Calculated properties

ωB97X-D3(BJ) predicts that the transition state of the gas-phase oxidative addition Ru(cymene) + HBr → RuH(cymene)Br (singlet path; cymene: p-cymene) (remark: spin-contaminated) has a d(Br–H) of the breaking bond of 1.44 angstrom, a Mayer bond order of the breaking Br–H bond of 0.91, a d(Ru–Br) of the forming bond of 2.60 angstrom, a Mayer bond order between the bond-forming Ru and Br atoms of 0.40, a d(Ru–H) of the forming bond of 2.62 angstrom and a Mayer bond order between the bond-forming Ru and H atoms of 0.05.